formula	system	functional	remark	result
ferroelectric orthorhombic ZrO2	Si interstitial	r2SCAN with HSE06 band edges	a lower state may be missing	E_ZPL (hole capture, initial charge +2) 3.48 eV; relaxation energy for hole capture in charge state +2 1.39 eV; mean phonon energy ħω for hole capture at q = +2 68 meV; lower-bound Huang-Rhys factor for capture of a hole by the defect with charge +2 20.4; classical barrier for nonradiative hole capture in charge state +2 0.79 eV; emission FWHM at 300 K for hole capture in charge state +2 0.78 eV
amorphous ternary oxide containing gallium and zinc in a mole ratio of 2 to 1	Ga atom (bonded to 4 O; 3.24 Å from the defect) at interstitial H (charge -1; as H on metal; nearest metals Ga at 1.7 Å, Ga at 1.8 Å, Ga at 3.2 Å, Ga at 3.3 Å and Ga at 3.6 Å)	LAK on r2SCAN geometries	such values missed their lab check; a learned potential made the glass; usually not the lowest form at this charge; includes a lasting rearrangement of the glass	C_Q (e²qQ/h) of ⁷¹Ga 15.0 MHz
near-interfacial V_O in an amorphous Al2O3/SiO2 bilayer, both layers amorphous	2.1 Å into a-Al2O3 from interface 2, 3 Al neighbors, E_F = E_VBM(a-Al2O3), O2 molecule reference	DFT (r2SCAN)	one site in one model; includes a wider rearrangement of the stack; not checked against measurements	formation energy, charge state +1 4.13 eV
SiH2 on a clean germanium (100) surface, p(2×2) reconstruction with asymmetric (buckled) dimers	undissociated, 0.78 molecules/nm²	r2SCAN+rVV10	-	shortest Si-Ge bond length between adsorbate and surface 2.36 angstrom; largest Δr(Si–H) upon adsorption -0.038 angstrom